DFT results

Task: estimate the LAK on r2SCAN geometries result for an O atom (bonded to 2 Ga and 1 Zn at 1.81 to 1.98 Å) in amorphous InGaZnO4 (cooled at 270 K/ps) (defect-free, quenched sample 7) (remark: such values missed their lab check; a learned potential made the glass).
Answer: quadrupole coupling C_Q of ¹⁷O 5.09 MHz